1. wurtzite GaN, Fe_Ga–B_Ga pair, q = -1, S = 2, approximate C1 symmetry: DD-PBE0 on HSE06 geometries integrated spin density summed over all B sites 0.00 electrons, integrated spin density summed over all Fe sites 3.60 electrons, integrated spin density summed over all Ga sites 0.08 electrons, integrated spin density summed over all N sites 0.32 electrons
2. hexagonal BN, C_N–Be_B pair, charge 0, S = 1, close to C₂ᵥ site symmetry, experimental lattice parameters: DD-PBE0 on HSE06 geometries (remark: the ground state is unsure) integrated spin density summed over all B sites 0.15 electrons, integrated spin density summed over all Be sites 0.18 electrons, integrated spin density summed over all C sites 1.26 electrons, integrated spin density summed over all N sites 0.40 electrons